First-principles data

PBEsol+DMFT predicts that A15 Nb₃Au has a largest local d moment surviving at long times in the paramagnet of 0.205 μB, a max. instantaneous d moment of 1.757 μB and a quasiparticle mass enhancement factor m*/mb of 1.168.
PBEsol+DMFT gives Y2Ru2Zn (space group Immm) (+3.6% shear strain between [010] and [100]) a largest local d moment surviving at long times in the paramagnet of 0.189 μB, a max. instantaneous d moment of 1.481 μB and a quasiparticle mass enhancement factor m*/mb of 1.192.
PBEsol+DMFT gives Sr₂CuO₂Se (space group P4/mmm, #123) a largest local d moment surviving at long times in the paramagnet of 0.010 μB, a max. instantaneous d moment of 0.393 μB and a quasiparticle mass enhancement factor m*/mb of 1.002.
PBEsol+DMFT predicts that MgRu₂ZnGa₂ (space group P3̄m1, #164) has a largest local d moment surviving at long times in the paramagnet of 0.104 μB, a max. instantaneous d moment of 1.407 μB and a quasiparticle mass enhancement factor m*/mb of 1.148.
PBEsol+DMFT predicts that MoN (space group P6₃/mmc, #194) (pressurized to 4.5 GPa) has a largest local d moment surviving at long times in the paramagnet of 0.090 μB, a max. instantaneous d moment of 1.666 μB and a quasiparticle mass enhancement factor m*/mb of 1.108.
PBEsol+DMFT predicts that FeCo₄ (space group R3̄m, #166) has a largest local d moment surviving at long times in the paramagnet of 1.649 μB, a max. instantaneous d moment of 2.331 μB and a quasiparticle mass enhancement factor m*/mb of 2.483.
PBEsol+DMFT predicts that TaNi2Al (space group Immm) has a largest local d moment surviving at long times in the paramagnet of 0.058 μB, a max. instantaneous d moment of 1.018 μB and a quasiparticle mass enhancement factor m*/mb of 1.196.
PBEsol+DMFT gives CsPdO6I (space group P312) a largest local d moment surviving at long times in the paramagnet of 0.019 μB and a max. instantaneous d moment of 1.108 μB.
PBEsol+DMFT gives Ni₅Al₃ (space group Cmmm, #65) (+2% biaxial strain parallel to (100), zero out-of-plane strain) a largest local d moment surviving at long times in the paramagnet of 0.071 μB, a max. instantaneous d moment of 1.000 μB and a quasiparticle mass enhancement factor m*/mb of 1.332.
PBEsol+DMFT predicts that LiLu2RuO6 (space group P21/c) (-2.4% uniaxial strain along [010], other dimensions held) has a largest local d moment surviving at long times in the paramagnet of 2.312 μB and a max. instantaneous d moment of 2.635 μB.
PBEsol+DMFT gives LiNbS₃ (space group R3c, #161) a largest local d moment surviving at long times in the paramagnet of 0.064 μB and a max. instantaneous d moment of 1.630 μB.
PBEsol+DMFT predicts that HfTiSi (space group I4/mmm, #139) has a largest local d moment surviving at long times in the paramagnet of 0.274 μB, a max. instantaneous d moment of 1.655 μB and a quasiparticle mass enhancement factor m*/mb of 1.232.